Ge-I, Bi(Ge)-C(Ge) complex, at the measured lattice, charge 0, spin 1/2, about C3v symmetry, nucleus: Ge with 4 Ge at 2.43 to 2.45 Å, 6.61 Å from the atom with the most spin, mean of 3 alike
functional: HSE
net spin on the atom (in its Voronoi cell): 0.017 electrons
net s spin on the atom (in its PAW sphere): 0.001 electrons
net p spin on the atom (in its PAW sphere): 0.004 electrons
net d spin on the atom (in its PAW sphere): 0.002 electrons

m-HfO₂, C(O)-Nb(Hf) complex, charge +2, spin 1/2, on the O site with 3 Hf at a mean 2.08 Å, about C1 symmetry, nucleus: Nb with 6 O at 1.99 to 2.19 Å and 1 C at 2.02 Å, part of the defect, 2.02 Å from the atom with the most spin
functional: r2SCAN on HSE06 geometries
net spin on the atom (in its Voronoi cell): 0.078 electrons

ordered Hf₀.₅Zr₀.₅O₂ (Pc, No. 7), Sr(Hf)-W(Hf) complex, polar orthorhombic phase, Hf and Zr in alternate (001) planes, charge -2, spin 1, about C1 symmetry, nucleus: W with 7 O at 2.00 to 2.20 Å, part of the defect and with the most spin
functional: HSE
net spin on the atom (in its Voronoi cell): 1.507 electrons
net s spin on the atom (in its PAW sphere): 0.069 electrons
net p spin on the atom (in its PAW sphere): 0.005 electrons
net d spin on the atom (in its PAW sphere): 1.441 electrons
net f spin on the atom (in its PAW sphere): 0.001 electrons

4H-SiC, Be(Si)-Mg(Si) complex, 4H polytype, charge 0, spin 1, on the hexagonal site of Si and the hexagonal site of Si, about C1 symmetry, nucleus: C with 3 Si at 1.86 to 1.90 Å, 5.52 Å from the atom with the most spin
functional: r2SCAN on HSE06 geometries
remark: may be spin-contaminated
net spin on the atom (in its Voronoi cell): -0.249 electrons

monoclinic Ga₂O₃, Li(Ga)-Si(Ga) complex, charge 0, spin 1/2, on the Ga site with 4 O at a mean 1.84 Å and the Ga site with 4 O at a mean 1.84 Å, about C1 symmetry, nucleus: Si with 4 O at 1.60 to 1.67 Å, part of the defect, 4.64 Å from the atom with the most spin
functional: DD-PBE0 on HSE06 geometries
net spin on the atom (in its Voronoi cell): 0.000 electrons

diamond cubic Si, S(Si)-Niᵢ complex, charge +1, spin 1/2, about C1 symmetry, nucleus: Si with 4 Si at 2.35 to 2.37 Å, 4.79 Å from the atom with the most spin
functional: PBEsol on HSE06 geometries
net spin on the atom (in its Voronoi cell): 0.024 electrons

hexagonal La₂O₃ (P3̄m1, No. 164), Hf(La)-V(O) complex, charge 0, spin 1/2, on the O site with 4 La at a mean 2.39 Å, about Cs symmetry, nucleus: La with 6 O at 2.34 to 2.76 Å, 3.86 Å from the atom with the most spin
functional: HSE
remark: this charge is never the stable one
net spin on the atom (in its Voronoi cell): 0.109 electrons
net s spin on the atom (in its PAW sphere): 0.002 electrons
net p spin on the atom (in its PAW sphere): 0.007 electrons
net d spin on the atom (in its PAW sphere): 0.037 electrons
net f spin on the atom (in its PAW sphere): 0.004 electrons

rutile SnO₂ (P4₂/mnm, No. 136), Ag(Sn), charge 0, spin 1/2, about C2h symmetry, nucleus: Sn with 6 O at 2.02 to 2.07 Å, 3.21 Å from the atom with the most spin, mean of 2 alike
functional: HSE
net spin on the atom (in its Voronoi cell): -0.001 electrons
net s spin on the atom (in its PAW sphere): -0.003 electrons
net d spin on the atom (in its PAW sphere): 0.001 electrons

ZrSiO4 (I41/amd), Al on Si's site, charge 0, spin 1/2, about Cs symmetry, nucleus: Si with 4 O at 1.62 to 1.63 Å, 3.3 Å from the atom with the most spin
functional: PBEsol on HSE06 geometries
remark: a lower, rearranged state exists
net spin on the atom (in its Voronoi cell): -0.001 electrons

monoclinic ZrO2 (P21/c), Nb on Zr's site next to a vacancy of O, charge -1, spin 1, on the O site with 4 Zr at a mean 2.21 Å, about C1 symmetry, nucleus: Zr with 6 O at 2.01 to 2.32 Å, 3.3 Å from the atom with the most spin
functional: HSE
net spin on the atom (in its Voronoi cell): -0.011 electrons
net s spin on the atom (in its PAW sphere): -0.003 electrons
net p spin on the atom (in its PAW sphere): -0.001 electrons
net d spin on the atom (in its PAW sphere): -0.004 electrons

zinc-blende SiGe (F-43m), Ni on Si's site, an ordered alloy, charge -2, spin 1, about C3v symmetry, nucleus: Si with 4 Ge at 2.40 Å, 7.84 Å from the atom with the most spin, mean of 6 alike
functional: PBEsol on HSE06 geometries
remark: not a gapped ground state in this method
net spin on the atom (in its Voronoi cell): 0.010 electrons

wurtzite AlN (P63mc), Ti on Al's site, charge 0, spin 1/2, about Cs symmetry, nucleus: Ti with 4 N at 1.96 to 2.06 Å, part of the defect and with the most spin
functional: r2SCAN on HSE06 geometries
net spin on the atom (in its Voronoi cell): 0.849 electrons

β-Si₃N₄, Al(Si)-Al(Si) complex, charge -1, spin 1/2, about Cs symmetry, nucleus: Si with 4 N at 1.69 to 1.75 Å, 3.43 Å from the atom with the most spin, mean of 4 alike
functional: HSE
net spin on the atom (in its Voronoi cell): 0.000 electrons
net p spin on the atom (in its PAW sphere): -0.001 electrons
net d spin on the atom (in its PAW sphere): 0.001 electrons

α-quartz SiO₂ (P3₂21, No. 154), Ga(Si)-Ge(Si) complex, charge 0, spin 1/2, about C1 symmetry, nucleus: Si with 4 O at 1.60 to 1.62 Å, 3.62 Å from the atom with the most spin
functional: HSE
remark: HSE06, which gave the structure, may spread the hole too far
net spin on the atom (in its Voronoi cell): 0.000 electrons

antiferrodistortive SrTiO₃, Pd(Ti), charge -1, spin 1/2, about C1 symmetry, nucleus: Sr with 12 O at 2.56 to 2.90 Å, 3.39 Å from the atom with the most spin
functional: PBEsol on HSE06 geometries
remark: some of the distortion may be the host's own
net spin on the atom (in its Voronoi cell): -0.001 electrons

zincblende InP (F4̄3m, No. 216), O(P)-Si(In) complex, charge +1, spin 1/2, about Cs symmetry, nucleus: In with 4 P at 2.55 to 2.58 Å, 4.17 Å from the atom with the most spin, mean of 2 alike
functional: HSE
remark: this charge is never the stable one
net spin on the atom (in its Voronoi cell): 0.009 electrons
net s spin on the atom (in its PAW sphere): 0.002 electrons
net p spin on the atom (in its PAW sphere): 0.005 electrons
net d spin on the atom (in its PAW sphere): 0.002 electrons